DFT results

diamond cubic silicon (space group Fd-3m), vanadium interstitial, charge +2, spin 3/2, about Td symmetry, nucleus: Si with 4 Si at 2.35 to 2.36 Å, 6.09 Å from the atom with the most spin, mean of 24 alike
functional: DD-PBE0 on HSE06 geometries
remark: the isotropic part lacks core polarization
A_iso(²⁹Si): -0.77 MHz
²⁹Si anisotropic hyperfine parameter b (with A∥ = a + 2b): -0.16 MHz

4H-silicon carbide, nearest-neighbor P_{Si}–V_{C} pair, 4H polytype, charge 0, spin 1/2, on the quasi-cubic site of C and the quasi-cubic site of Si, about Cs symmetry, nucleus: Si with 4 C at 1.88 to 1.89 Å, 3.06 Å from the atom with the most spin, mean of 2 alike
functional: DD-PBE0 on HSE06 geometries
remark: the isotropic part lacks core polarization
A_iso(²⁹Si): -30.7 MHz
²⁹Si anisotropic hyperfine parameter b (with A∥ = a + 2b): -2.24 MHz